Simulation summary

- Zr2SSe2Te (P3m1): r²SCAN+rVV10 unit-cell edge length a 3.803 Å, cell parameter along the c axis 12.55 Å, volumetric mass density 5.281 g cm⁻³, average distance from each atom to its closest neighbor 2.684 Å
- rhombohedral ordered Sr1.5Ca0.5Mg3Ga (R3m, no. 160): r²SCAN E_f -0.19 eV atom⁻¹
- orthorhombic ordered Mg0.5Zn0.5S0.25Te0.25Se0.5 (Pmm2, no. 25): GGA-PBEsol arithmetic mean of the Voigt and Reuss shear moduli 19.64 GPa, E_VRH 52.47 GPa, highest Γ-point phonon frequency of the simulation cell 338.9 cm-1, mixing energy relative to Mg2Zn2STe3 and Mg2Zn2SSe3 in the Pmm2 structure 9.174 meV per atom, VRH Poisson's ratio 0.336, longitudinal sound velocity vl (polycrystalline) 4.368 km/s
- trigonal TiMo2SiC4 (P3m1, no. 156): HSE B0 216 GPa